formula	symmetry	theory	remark	ΔH_f [eV atom⁻¹]
Ti-Nb-Cr compound TiNb2Cr	P4/mmm	rSCAN	doubtful: it includes the strain energy of another functional's geometry	0.13
Rh-Al compound Rh5Al	P4/mmm	DFT (PBEsol)	-	-0.28
sodium indium chloride NaIn2Cl3	Immm	r2SCAN+rVV10	-	-1.32
mercury cadmium telluride HgCd3Te4	I-42m	AM05	doubtful: it includes the strain energy of another functional's geometry	-0.35
Hf2SSe5Zr	P3m1	rVV10	-	-1.36
tungsten molybdenum germanide WMoGe4	C2/m	r2SCAN meta-GGA	-	0.01
Ta-Au-Al compound TaAuAl	P-62m	r2SCAN+rVV10	-	-0.10
AlCo2NbNiTi	C2/m	r2SCAN meta-GGA	-	-0.27